Computed values

Q: What does RPBE on r2SCAN geometries give for Ru on the W site (Ru(W)) in WN (tungsten mononitride) (space group Pm-3m, #221) (rich conditions defined by equilibrium with the elemental solids or by vacancy formation energies falling to zero, other intermetallic or compound phases disregarded) (remark: not checked against measurements)?
A: The E_sol(Ru), W-rich, μ_Ru = E_bulk(Ru) is 1.39 eV and the E_sol(Ru), N-rich, μ_Ru = E_bulk(Ru) is 0.92 eV.

Task: estimate the r2SCAN+rVV10 result for Hf(NEtMe)4 adsorbed on amorphous SiO2 with 2.1 OSiMe3 and 2.1 OH per nm² (intact molecule, surface coverage 0.69 nm^-2) (remark: one small patch, and a learned potential made the glass; the surface is metastable, as it has a lower form).
Answer: deformation energy of the substrate 0.08 eV, adsorbate contribution to the deformation energy 0.05 eV, interaction energy between the deformed adsorbate and the deformed surface -1.07 eV and E_ads,nl (nonlocal dispersion part of the adsorption energy) -0.86 eV

Task: estimate the transition-state theory on ωB97M(2)//PBE0-D3(BJ) result for the gas-phase reaction WHCl4 → WCl3 + HCl (remark: not checked against measurements; the products need a change of spin).
Answer: log10 of the high-pressure-limit rate constant in s⁻¹ at 200 °C -5.7, log10 of the high-pressure-limit rate constant in s⁻¹ at 300 °C -2.2 and log10 of the high-pressure-limit rate constant in s⁻¹ at 400 °C 0.2

Task: estimate the ωB97M-V//ωB97X-D3(BJ) result for the gas-phase dissociation InF(OH)⁻ → In(OH) + F⁻ (remark: not checked against measurements).
Answer: 0 K dissociation energy 2.31 eV